Simulation summary

r2SCAN run on AlSb in F-43m, Sb vacancy at the Al core of the 30° Shockley partial, Burgers vector 1/6⟨112⟩, line along ⟨110⟩, glide plane (111), core structure: glide set, with its core atoms paired along the line, one defect per 17.5 Å of line (remark: this method missed its lab check in Si; includes the potential of a charged line, which depends on the cell) finished: E_b to the dislocation (E_b > 0 attractive), E_F − E_VBM = 0.14 eV = 1.11 eV, E_b to the dislocation (E_b > 0 attractive), E_F − E_VBM = 1 eV = 0.96 eV
r2SCAN+rVV10 run on m-HfO2 (-111) slab in vacuum (P21/c, 6 cation layers), 2x1 cell, bare film, La-doped at 2 Hf sites with 1 O vacancy, cell area 87 Å², dopants in the 2nd cation layer (remark: not checked against measurements; the k-mesh can miss a band edge) finished: ionization energy of the surface near the dopants = 6.66 eV, far-side ionization potential (IP) = 6.84 eV, electron affinity χ on the dopant side = 3.05 eV, electron affinity (E_vac − E_C), far face = 3.23 eV, calculated band gap (counting any surface states) = 3.61 eV
HSE06 ΔSCF on r2SCAN+rVV10 geometries run on aminated (001)-oriented monoclinic HfO2 with surface densities of 3.8 nm⁻² for bridging NH2 and 3.8 nm⁻² for bridging OH, Cl atom (bonded to Hf of the surface; accepting an H bond from N, accepting an H bond from O) of reacted HCl (split into Cl (on Hf) and H (on O)), adsorbate coverage of 0.95 per nm² (remark: its lab check passed, but had no case like this; the surface is metastable, as it has a lower form; other products may be lower) finished: Cl 2p3/2 core-level binding energy (CLBE, from the surface's pre-adsorption vacuum level, aligned to one measured peak) = 202.26 eV
rev-vdW-DF2 run on Si3H8 adsorbed on Si-terminated MnP-type RhSi(011) (axes b < a < c) precovered with 4.4 CH2CHCH2 per nm², 1.58 nm² cell finished: longest Si–H bond in the adsorbed species = 1.50 Å, Si–Si bond length in the adsorbate = 2.35 Å
r2SCAN run on amorphous InGaZnO4 with a low mass density of 4.75 g cm⁻³, O atom (bonded to 2 In and 2 Zn; 2.70 Å from the defect) at an O vacancy holding two H (charge 0; as two H on metals; the missing O was bonded to 1 In and 3 Zn; nearest metals Zn at 1.8 Å, In at 1.9 Å, Zn at 2.0 Å, Zn at 3.2 Å and Zn at 3.2 Å) (remark: not checked against measurements; a learned potential made the glass; includes a lasting rearrangement of the glass; with the core hole its sign may differ) finished: initial-state O 1s core-level binding energy shift relative to the O average in the defect-free film = 0.30 eV, initial-state O 1s core-level binding energy shift relative to the same atom in the defect-free structure = 0.33 eV
DD-r2SCAN run on α-quartz GeO2, Al_Ge center, spin state with total moment 2 μB for defect charge +1 and 1 μB for defect charge 0, metastable form of the defect at charge 0 (remark: such values missed their lab check) finished: vertical luminescence energy for conduction-band electron capture, initial defect charge +1 = 4.28 eV, vertical electron photoionization energy of the defect in charge state 0 = 7.32 eV, vertical emission energy for radiative hole capture at charge state 0 = 0.51 eV, optical ionization energy (vertical) for hole detrapping from charge +1 = 3.54 eV
HSE06 on r2SCAN geometries run on amorphous InGaZnO_x (In/Ga/Zn molar ratio 10/1/1), In atom (with a share of the trapped electrons; neighbours O at 2.14, 2.24, 2.24, 2.32 and 2.35 Å; nearest metal In at 2.93 Å; 2.67 Å from the defect) at interstitial H (charge -1; as a hydroxyl; nearest metals In at 2.5 Å, In at 2.7 Å, In at 2.8 Å, Ga at 2.8 Å and Ga at 2.9 Å) (remark: such values missed their lab check, which had only other elements; a learned potential made the glass; it may ionize in a larger cell; metals trap two of the electrons, and in HSE06 such forms are almost never as stable as charge +1) finished: ¹¹⁵In NMR quadrupolar coupling parameter C_Q = -199 MHz, EFG asymmetry parameter η = 0.54
r2SCAN run on an interstitial N2 molecule in amorphous In2O3, mean over sites beside voids (remark: a learned potential made the glass; not checked against measurements; a lower hop is often missed; one hop doesn't show how mobile it is; the sites that gave a value needn't be typical) finished: lowest single-hop migration barrier of N2 in charge state 0 = 1.48 eV
HSE06 run on BN in F-43m, B_N center, charge +3, spin 1/2, about C1 symmetry, nucleus: N with 4 B at 1.55 to 1.58 Å, 2.02 Å from the atom with the most spin (remark: this charge is never the stable one) finished: integrated p spin density inside the atomic PAW sphere = 0.077 electrons
optB88-vdW//rev-vdW-DF2 run on reaction Ni(iPr-dad)2* → Ni(iPr-dad)* + iPr-dad* on Al/Ni-terminated NiAl(110) precovered with 21.9 Ni per nm², 1.64 nm² cell, iPr-dad: 1,4-diisopropyl-1,4-diazabutadiene (remark: the same calculation in rev-vdW-DF2 missed its lab check on clean surfaces' barriers; the barrier may be far too high, as the path may not begin at the reactant's lowest pose; the program warned about an electronic state; DFT didn't follow the whole path) finished: forward barrier E_a,fwd, referenced to the adsorbed reactant = 0.75 eV, E_TS − E(gas-phase reactant) = -2.17 eV
LC-ωPBE-D3(BJ)/SMD//B3LYP-D4 run on the aqueous cleavage of the Si-O bond of Si(OSiH3)(OH)2-OSiH3 (a cluster model of SiO2) by H3PO4, 4 further explicit waters, etchant at 1 mol/L, associative path (remark: this method missed its lab check) finished: Gibbs free energy of the reactant complex relative to the separated reactants at 25 °C = 16.1 kJ mol⁻¹, Gibbs free energy of the first transition state (Si-O bond formation) relative to the separated reactants at 25 °C = 53.6 kJ mol⁻¹, Gibbs free energy of the first intermediate (adduct) relative to the separated reactants at 25 °C = 48.0 kJ mol⁻¹, ΔG of the second intermediate vs. separated reactants (adduct, 25 °C) = 64.5 kJ mol⁻¹, free energy of the product complex with respect to the isolated reactants at 25 °C = 28.3 kJ mol⁻¹
r2SCAN+rVV10 run on vacancy-compensated Er-doped Pca2₁ HfO2, Er on 6.25% of cation sites and vacancies on 1.56% of O sites, (001) layer under equibiaxial strain of -2%, one Hf30Er2O63 special quasi-random cell, domain-wall-free polarization reversal through the tetragonal phase (remark: not checked against measurements) finished: ferroelectric switching barrier = 63.2 meV per formula unit, end-point energy difference of the switching path (final minus initial) at fixed dopant arrangement = 18.4 meV per formula unit, spontaneous polarization P_s (half the switched charge along c) = 54.8 μC/cm²
r2SCAN with a full core hole run on non-crystalline Ga-Zn oxide of metal composition Ga:Zn = 1:5, O atom (neighbours Ga at 1.85 Å (which has 4 O), Zn at 1.94 Å (4 O), Zn at 1.99 Å (4 O); 2.36 Å from the defect) at an O vacancy (charge +2; the missing O was bonded to 1 Ga and 2 Zn; nearest metals Zn at 2.0 Å, Zn at 2.7 Å, Ga at 2.7 Å, Zn at 2.8 Å and Zn at 3.0 Å), broadening = 1 eV, energy calibrated to expt. ZnO peak (remark: not checked against measurements; a learned potential made the glass; includes a lasting rearrangement of the glass) finished: oxygen K-edge photoabsorption cross section at peak 1 of 3 = 0.79 Mb, σ_peak (O K-edge, 2nd of 3 peaks) = 0.80 Mb, O K-edge absorption cross section at the 3rd of 3 peaks = 0.54 Mb
ωB97X-D3(BJ) run on gas-phase oxidative-addition TS for Ni(CO)3 + PH3 → NiH(PH2)(CO)3, elementary reaction 2 of 2 in the spin-singlet route finished: magnitude of the imaginary vibrational frequency = 507 1/cm, r(C–P) for the extra bond linking the two reactants = 3.03 Å, Mayer bond order for the additional inter-reactant C-P bond = 0.12, r(C–H) for the extra bond linking the two reactants = 2.02 Å, Mayer bond order for the additional inter-reactant C-H bond = 0.12, Hirshfeld group charge Q of the atoms originating from the first reactant = 0.20 e
r2SCAN+rVV10 run on short-circuited TiC(001)/PbZr0.5Ti0.5O3(001)/TiC(001) heterostructure with PbZr0.5Ti0.5O3 in the tetragonal P4mm phase, 17 cation planes thick, ending in PbO, ordered alloy, rock-salt TiC strained to fit the film, abrupt single-domain model, planes counted from the interface that the polarization points away from (remark: not checked against measurements; the electrode is strained by up to 7.7%) finished: DOS at the Fermi level in cation layer 13 = 0.00045 per eV per cation, DOS at the Fermi level in cation layer 14 = 0.0060 per eV per cation, DOS at the Fermi level in cation layer 15 = 0.024 per eV per cation, DOS at the Fermi level in cation layer 16 = 0.047 per eV per cation, DOS at the Fermi level in cation layer 17 = 0.48 per eV per cation
r2SCAN+rVV10 run on hydroxylated anatase TiO2(001), with 4.7 terminal OH per nm², etch step *Ti + *OH + HI(g) → *Ti-I + H2O(g) (HI turning OH into H2O), 1.28 nm² cell (remark: not checked against measurements; a barrierless path may exist; a higher saddle may lie on the way; the saddle covers only a later part of the step; the saddle covers only part of the step; the saddle may be that of another motion) finished: reverse activation barrier relative to the adsorbed products = 0.43 eV